Simulation summary

X2-yttrium orthosilicate, Y_i | r2SCAN with HSE06 band edges (remark: further charges may be stable) | no. of unpaired e⁻ (charge +3) 0.00 | no. of unpaired e⁻ (charge +2) 1 | no. of unpaired e⁻ (charge +1) 0.00
Ba2InTaO6 [Fm-3m], In on Ta's site | r2SCAN with HSE06 band edges (remark: further charges may be stable) | transition level (0/−2) above Ev 0.72 eV | transition level (0/−2) below Ec 5.16 eV
MgWRu2(111) slab [Fm-3m], top layer half a layer of Mg, then Ru | r²SCAN | isotropic part of the surface stress tensor (positive for tension) 4.3 N/m
Ba2Al [C2/m] | r2SCAN+rVV10 | calculated band gap 0.00 eV